DFT results

- tantalum selenide Ta2Se (space group P4/nmm), Mg-on-Ta substitution (13-fold site), substituted fraction x = 1/16: PET-OMAD-S (machine-learned potential) (remark: doubtful: it includes the strain energy of another functional's geometry) energy of substitution 0.27 eV
- BeSe (space group P-3m1), S substituting for Se, 1 in 18: HSE06+D3(BJ) (remark: doubtful: it includes the strain energy of another functional's geometry) energy of substitution -0.58 eV
- lithium lutetium sulfide LiLuS2 (space group R-3m), N-on-S substitution, substituted fraction x = 1/14: r2SCAN+D4 energy of substitution 3.65 eV
- CdGePAs (space group Cc), Se-on-P substitution, substituted fraction x = 1/8: DFT (PBEsol) energy of substitution 0.19 eV
- cubic MgO2, Be-on-Mg substitution, substituted fraction x = 1/16: r2SCAN+rVV10 (remark: doubtful: it includes the strain energy of another functional's geometry) energy of substitution 1.68 eV
- intermetallic Ti5Sn3 (space group P6_3/mcm), Pb-on-Ti substitution (8-fold site), substituted fraction x = 1/20: TM (remark: doubtful: it includes the strain energy of another functional's geometry) energy of substitution 3.11 eV
- GaAl3N2As2 (space group Pm), Sn-on-Al substitution (site 1 of 3), substituted fraction x = 1/12: MACE-MPA-0 (machine-learned potential) (remark: doubtful: it relaxed to a cell whose proportions differ from the given one's by over 8%) energy of substitution 1.85 eV
- intermetallic TiNiAg (space group I4mm), Au-on-Ni substitution, substituted fraction x = 1/9: r2SCAN meta-GGA energy of substitution 0.02 eV
- intermetallic Zr4NiSn (space group P4/mcc), Pb-on-Sn substitution, substituted fraction x = 1/4: DFT (PBEsol) energy of substitution 0.93 eV
- intermetallic Ca3Cu3Zn8 (space group C2/m), Ga-on-Zn substitution (5-fold site), substituted fraction x = 1/16: BEEF-vdW (remark: doubtful: it includes the strain energy of another functional's geometry) energy of substitution -0.23 eV
- ordered SnS1.5Te0.5 (space group P3m1), Ge-on-Sn substitution (next to 3 S and 3 Te), substituted fraction x = 1/8: PET-OMat-S (machine-learned potential) (remark: doubtful: it includes the strain energy of another functional's geometry) energy of substitution 0.47 eV
- hexagonal GaTe (space group P6_3/mmc), Cl-on-Ga substitution, substituted fraction x = 1/16: MACE-MPA-0 (machine-learned potential) (remark: doubtful: it includes the strain energy of another functional's geometry) energy of substitution 0.54 eV